{"compound": "AlPt", "space_group": "P4/mmm", "method": "r2SCAN+rVV10", "remark": "doubtful", "mean Fermi velocity [10⁵ m/s]": 9.987}
{"compound": "L12 Pd3Au", "space_group": "Pm-3m", "method": "HSE06", "remark": "doubtful", "mean Fermi velocity [10⁵ m/s]": 3.663}
{"compound": "Ta2SiGe", "space_group": "Amm2", "method": "r2SCAN", "remark": "doubtful", "mean Fermi velocity [10⁵ m/s]": 5.270}
{"compound": "MoCu2Al", "space_group": "P2/m", "system": "on the lattice of TiCu2Al", "method": "r2SCAN", "remark": "doubtful", "mean Fermi velocity [10⁵ m/s]": 3.524}
{"compound": "Pd1 Ti1", "space_group": "#129", "method": "r2SCAN", "mean Fermi velocity [10⁵ m/s]": 2.692, "Drude plasma energy (mean over directions) [eV]": 4.107, "Drude plasma energy (in the basal plane) [eV]": 4.515, "Drude plasma energy (along c) [eV]": 3.134, "resistivity times mean free path, ρλ (mean over directions) [10⁻¹⁶ Ω m²]": 11.63, "resistivity times mean free path, ρλ (in the basal plane) [10⁻¹⁶ Ω m²]": 9.659}
{"compound": "Au1 Cu1 Sn1", "space_group": "#107", "method": "HSE06", "remark": "doubtful", "mean Fermi velocity [10⁵ m/s]": 12.19}
{"compound": "Ti1 W1", "space_group": "#227", "method": "HSE06", "remark": "doubtful", "mean Fermi velocity [10⁵ m/s]": 5.233}
{"compound": "As1 Au1 Sn1", "space_group": "#156", "method": "r2SCAN", "remark": "doubtful", "mean Fermi velocity [10⁵ m/s]": 9.505}
{"compound": "Sn1 Ti3", "space_group": "#221", "system": "ε = +1% along [111], all other strain components zero", "method": "vdW-DF-cx", "remark": "doubtful", "mean Fermi velocity [10⁵ m/s]": 1.873}
{"compound": "TiMo2Ga", "space_group": "P4/mmm", "method": "PBEsol", "remark": "doubtful", "mean Fermi velocity [10⁵ m/s]": 5.146}
{"compound": "Au1 B1 Ca1", "space_group": "#187", "system": "cell parameters taken from CaIrB", "method": "N12", "remark": "doubtful", "mean Fermi velocity [10⁵ m/s]": 5.754}
{"compound": "Ni1 Sn2", "space_group": "#166", "system": "cell parameters taken from AuSn2", "method": "r2SCAN-L", "remark": "doubtful", "mean Fermi velocity [10⁵ m/s]": 7.346}